First-principles data

[rev-vdW-DF2] MeCHO adsorbed on bare TiN(100), coverage 0.86 × 10¹⁴ cm⁻², molecular state: shortest bond length between an O atom of the adsorbate and an Ti atom of the surface = 1.84 Å